Calculated properties

Si2CN4 [Aea2], interstitial W by G0W0@r2SCAN + r2SCAN relaxation energies (remark: a lower state may be missing; spin-orbit coupling matters here, and is left out; less sure for a partly filled d or f shell; the host's gap may be too narrow; not converged with the cell's size; not checked against measurements) => (0/+) defect level above the top of the valence band 2.45 eV, acceptor ionization energy (−/0) 4.57 eV
alpha-Al2O3 [R-3c], C on Al's site next to Si on Al's site, charge -1, spin 1/2, about C1 symmetry, nucleus: Al with 6 O at 1.83 to 2.10 Å, 3.13 Å from the atom with the most spin by r2SCAN on HSE06 geometries (remark: the isotropic part lacks core polarization) => ²⁷Al isotropic hyperfine coupling constant 14.3 MHz, axial part b of the aluminum-27 hyperfine interaction (A∥ = A$_{iso}$ + 2b) 1.51 MHz
Al-doped MgZnO$_2$ (Pmc2₁) with 3.12% of the Zn sites replaced by Al (6.6×10²⁰ cm⁻³), periodically doped ordered alloy, neutral impurities, r2SCAN cell parameters from before doping, excluding SOC by r2SCAN meta-GGA (remark: the same calculation in HSE06 missed its lab check) => a-axis optical mass m*$_{opt}$ (undoped host, rigid bands, same electron concentration) 0.429 m_0, electron optical effective mass along b from the rigid bands of the pristine host at equal carrier density 0.448 m_0, cc component of the optical mass tensor for undoped host bands rigidly filled to the same electron density 0.439 m_0
diamond-cubic germanium [Fd$\bar{3}$m, #227], Bi–vacancy defect pair (Bi$_\text{Ge}$–Vac$_\text{Ge}$), energetically preferred configuration in each charge state by HSE06 hybrid DFT (remark: the spin is unsure) => defect level E(0/-1) − E$_v$, hydrostatic strain with ΔV/V₀ = -1.5% 0.164 eV, defect level E(0/-1) − E$_v$, hydrostatic strain with ΔV/V₀ = +1.5% 0.178 eV, ε(0/-1) − E$_{VBM}$ at -2% (001) biaxial strain, lowest-energy orientation 0.212 eV, ε(0/-1) − E$_{VBM}$ at +2% (001) biaxial strain, lowest-energy orientation 0.049 eV, (0/-1) charge transition level above the VBM at +1% strain under uniaxial stress along [110], most favorable defect orientation 0.138 eV